Calculated properties

compound, symmetry, method, result
Hf2NbSb, No. 123, PET-OMat-S (machine-learned potential), V/N 20.9 Å3/atom
Al2In3NAs4, No. 8, HSE06, enthalpy of mixing ΔH_mix from the Imm2 end members In5NAs4 and Al5NAs4 -7.811 meV/atom